C9H9Cl3 [P-1]
functional: r2SCAN+rVV10 shifted to the HSE06 gap
n<sub>∞</sub>: 1.81
optical dielectric constant: 3.28
589 nm refractive index: 1.85
long-wavelength birefringence: 0.344
Δn at 589 nm: 0.387
reciprocal dispersive power: 25

PtSeS [R-3m]
functional: r2SCAN+rVV10 shifted to the HSE06 gap
n<sub>∞</sub>: 3.95
optical dielectric constant: 15.6
589 nm refractive index: 4.40
long-wavelength birefringence: 0.591
Δn at 589 nm: 0.800
lowest photon energy with direct absorption coefficient α<sub>dir</sub> ≥ 1 μm⁻¹: 1.41 eV

C<sub>12</sub>H<sub>11</sub>BrO<sub>2</sub> [P2<sub>1</sub>]
functional: r2SCAN+rVV10 shifted to the HSE06 gap
n<sub>∞</sub>: 1.75
optical dielectric constant: 3.08
589 nm refractive index: 1.80
long-wavelength birefringence: 0.158
Δn at 589 nm: 0.186
reciprocal dispersive power: 25

KLiMoCl<sub>6</sub> [Cc]
functional: r2SCAN+U+rVV10 shifted to the HSE06 gap
n<sub>∞</sub>: 1.87
optical dielectric constant: 3.51
589 nm refractive index: 1.92
long-wavelength birefringence: 0.057
Δn at 589 nm: 0.083
lowest photon energy with direct absorption coefficient α<sub>dir</sub> ≥ 1 μm⁻¹: 1.65 eV